First-principles data

## NaCoF4 [Cmmm], (010) surface, film thickness 3.6 Å
PBEsol results
mean distance to the nearest neighbour: 1.965 Å
distance between the film's outermost nuclei: 2.446 Å
shortest distance between two atoms: 1.867 Å

## TaNbN2 [Imm2]
r²SCAN results
density of states within about 0.4 eV of the Fermi level: 0.068 states/eV per atom

## A15 niobium-germanium
PBE results
density: 8.516 g/cm³
mean distance to the nearest neighbour: 2.654 Å
lattice constant a: 5.155 Å
mean distance from Ge to its 12 nearest neighbours: 2.882 Å
measured: density = 8.47 g/cm³ (β-W type, X-ray density), a = 5.174 Å (A15)

## Sn3Si5 [Pm]
PBEsol results
remark: doubtful: the gap is so narrow that the bands may be crossed or inverted
calculated band gap: 0.13 eV

## HfZrGe2O8 [I-4], Bi atom occupying a Ge lattice site (Bi_Ge) (site 2 of 2), 1 of 4 replaced
PBE results
substitution energy: 3.47 eV

## Ga4CO4 [Cmc21]
PBEsol results
mean electron effective mass: 0.27 m_e

## tetragonal CuZr2, (110) surface, film thickness 9.0 Å
LDA results
remark: doubtful: it includes the strain energy of another functional's geometry
surface energy: 2.02 J/m2

## Li2AuGe [F-43m], neutral Au on the Li site (Au_Li) (next to 4 Ge and 4 Li), supercell size: 32 atoms, reference: pure elements
PBE+D3(BJ) results
remark: doubtful: it includes the strain energy of another functional's geometry
formation energy: 1.02 eV